First-principles data

Crystal  Symmetry  System  Functional  Result
ordered In₁.₅Ga₀.₅S₁.₅Se₁.₅  R3  neutral v(S), 40-atom cell  LDA  calculated widest gap near the Fermi level 0.253 eV; calculated gap between filled and empty levels 0.253 eV
AlCr₄W  F4̄3m  -  MS2  density of states within about 0.4 eV of the Fermi level 0.570 states/eV per atom